{"compound": "HfZr₂Ru₃", "space_group": "P4/mmm", "system": "-4.5% strain applied along the [001] axis", "method": "HSE06", "remark": "without LO-TO splitting", "highest optical phonon frequency at Γ [1/cm]": 303}
{"compound": "LaTe₂", "space_group": "P2₁/c", "method": "r²SCAN", "calculated density [g/cm^3]": 6.686, "average distance from each atom to its closest neighbor [angstrom]": 3.181, "cell parameter a [angstrom]": 9.247, "unit cell dimension b [angstrom]": 4.585, "unit-cell parameter c [angstrom]": 9.234, "conventional unit-cell parameter β [°]": 90.09, "lab value": "LaTe2 (Fe2As structure, P4/nmm): density = 6.82 g/cm³"}
{"compound": "ordered ReS₀.₇₅Se₁.₂₅", "space_group": "P3m1", "method": "LDA", "density of states N(E) averaged over approximately EF ± 0.4 eV [states/eV per atom]": 0.672}
{"compound": "Li₂Al₂Se₃Te", "space_group": "C2", "method": "r²SCAN", "mean electronic dielectric constant ε∞": 4.865, "polarization-averaged long-wavelength refractive index": 2.206}
{"compound": "CuAlSe₂", "space_group": "P4₂/m", "method": "r2SCAN+D3(BJ)", "lowest Γ-point phonon frequency excluding acoustic modes (imaginary reported as negative) [1/cm]": 39.27, "directionally averaged lattice thermal conductivity κL at 300 K [W m-1 K-1]": 1.740, "lattice contribution to the thermal conductivity normal to the c axis at 300 K [W m-1 K-1]": 1.148, "lattice thermal conductivity κL along c at 300 K [W m-1 K-1]": 2.924, "directionally averaged lattice thermal conductivity at 300 K without isotope scattering [W m-1 K-1]": 1.757}
{"compound": "Na₂Hg₂TeSe", "space_group": "C2/m", "method": "PBEsol", "me* [m₀]": 0.29}
{"compound": "CuMn2InS4", "space_group": "I-42m", "method": "B3LYP", "net magnetic moment μ [Bohr magnetons per atom]": 0.00}
{"compound": "Y₂AsTe", "space_group": "R-3m", "method": "HSE06", "remark": "without LO-TO splitting", "highest optical phonon frequency at Γ [1/cm]": 213}